Compound & Symmetry & Theory & Remark & Formation enthalpy [eV/atom] & expt. \\
\hline
tetragonal TaNbO & P4mm & MS2 & doubtful: it includes the strain energy of another functional's geometry & -1.10 & - \\
phase III Na2SO4 & - & MACE-MPA-0 (machine-learned potential) & - & -1.97 & formation enthalpy -330.9 kcal/mol (III, 298 K) \\
monoclinic LaAg5Se4 & C2/m & DFT (PBEsol) & - & -0.49 & - \\
orthorhombic Ir2AgRu4 & Imm2 & DFT-LDA & doubtful: it includes the strain energy of another functional's geometry & 0.19 & - \\